DFT results

Compound, Space group, Theory, Result
Ru2Ti, Fd-3m, LDA (VWN), theoretical bandgap 0.00 eV
ZnAu2TiLa, I-4m2, HSE06, ΔHf -0.46 eV per atom